| Crystal | Space group | Theory | Result |
|---|---|---|---|
| tetragonal Al₂TiSi | I4/mmm | DFT-r2SCAN | Ti 3d PDOS at EF (states/eV/Ti atom) 1.10; Al 3p PDOS at EF (states/eV/Al atom) 0.090; Si 3p PDOS at EF (states/eV/Si atom) 0.32 |
| tetragonal In₃Zr₁₂Hf | P4/mmm | DFT-r2SCAN | imaginary part of the interband dielectric function at 0.5 eV 85; imaginary part of the interband dielectric function at 0.75 eV 69; imaginary part of the interband dielectric function at 1 eV 50; imaginary part of the interband dielectric function at 1.25 eV 42; imaginary part of the interband dielectric function at 1.5 eV 30; imaginary part of the interband dielectric function at 2 eV 22 |